Within PBE+rVV10L, Ba2ZrPbO6 (Fm-3m) (-1% isotropic strain within the (001) plane) (remark: doubtful) is found to have an orientationally averaged effective hole mass (harmonic average) of 1.227 mₑ. Si2GeO6 (C2) (+0.8% isotropic strain within the (001) plane) was studied in r²SCAN (remark: doubtful), where its orientationally averaged effective hole mass (harmonic average) equals 3.251 mₑ. HfZrGeSiO8 (I-4) (+0.8% biaxial strain in the (001) plane) was studied in GGA-PBE (remark: doubtful), where its orientationally averaged effective hole mass (harmonic average) equals 1.533 mₑ. tetragonal LiH2N (-4.5% isotropic strain within the (110) plane) was studied in r2SCAN+D4 (remark: doubtful), where its orientationally averaged effective hole mass (harmonic average) equals 4.318 mₑ. Within GGA-PBEsol, Li2NbVF6 (R3) (shear strain of +1.12% between the [0001] and [11-20] directions) (remark: doubtful) is found to have an orientationally averaged effective hole mass (harmonic average) of 2.810 mₑ, a strain energy E_s of 0.153 meV/atom and a shearing stress (τ) of 0.439 GPa. Within r2SCAN+D3(BJ), PHF2 (P212121) (+1% isotropic strain within the (001) plane) (remark: doubtful) is found to have an orientationally averaged effective hole mass (harmonic average) of 1.244 mₑ. ordered W0.25Mo0.75Te2 (P-6m2) (uniaxial strain ε = +2% along [0001]) was studied in rev-vdW-DF2, where its orientationally averaged effective hole mass (harmonic average) equals 0.646 mₑ, its strain energy E_s equals 1.103 meV/atom and its applied uniaxial stress (σ > 0 for tension) equals 0.744 GPa. GdVO4 (I41/amd) (+1% biaxial strain in the (110) plane) was studied in GGA-PBE (remark: doubtful), where its orientationally averaged effective hole mass (harmonic average) equals 4.743 mₑ.